DFT results

| Formula | Symmetry | System | Functional | Remark | Result |
|---|---|---|---|---|---|
| Mo3ZrCN3 | P3m1 | same cell size and shape as TiMo3CN3 | rev-vdW-DF2 | - | density of states within about 0.2 eV of the Fermi level 0.371 states/eV per atom |
| Zn2Ni3Y | P6/mmm | - | HSE06 hybrid DFT | - | density of states within about 0.2 eV of the Fermi level 0.418 states/eV per atom |
| Cu3Au-type CdPt3 | - | same cell size and shape as Pt3In | DFT (PBEsol) | doubtful | density of states within about 0.2 eV of the Fermi level 0.989 states/eV per atom; mean Fermi velocity 3.955 10⁵ m/s |
| Tl2SrSb2 | R-3m | - | OFR2 | - | density of states within about 0.2 eV of the Fermi level 0.145 states/eV per atom |
| La3ZnO | Pm-3m | same cell size and shape as MgLa3O | vdW-DF2 | doubtful | density of states within about 0.2 eV of the Fermi level 0.792 states/eV per atom |
| Zr2S | P63/mmc | - | WC | - | density of states within about 0.2 eV of the Fermi level 0.446 states/eV per atom |
| AgZr6P2 | P-62m | - | MS2 | - | density of states within about 0.2 eV of the Fermi level 0.856 states/eV per atom |
| Mo3Co | Immm | - | HSE06 hybrid DFT | - | density of states within about 0.2 eV of the Fermi level 0.527 states/eV per atom; spin polarisation near the Fermi level 1.71 %; shear modulus (Hill average) 113.2 GPa; Young's modulus (Hill average) 294.7 GPa; largest spin moment on one atom 2.120 μB; Poisson's ratio (Hill average) 0.302 |
| Rh3Ga | I4/mmm | - | HISS | - | density of states within about 0.2 eV of the Fermi level 0.284 states/eV per atom; mean Fermi velocity 4.437 10⁵ m/s |
| Ti2GeSi | Pmma | - | DFT-LDA | - | density of states within about 0.2 eV of the Fermi level 0.569 states/eV per atom |
| WZrN | P31m | - | MN15-L | - | density of states within about 0.2 eV of the Fermi level 0.309 states/eV per atom |
| HfZrCN | Pmn21 | on the lattice of HfMoCN | DFT (PBEsol) | - | density of states within about 0.2 eV of the Fermi level 0.260 states/eV per atom |